Simulation summary

carbon as an impurity at the asymmetrical 86° (8 -9 1 5)//(4 -3 -1 -15) boundary in h.c.p. ruthenium, lowest-energy solute arrangement identified, 1.93 per nm² by r2SCAN (remark: not checked against measurements) → segregation energy from its most stable site in bulk Ru (negative if bound) (mean per solute atom) -1.55 eV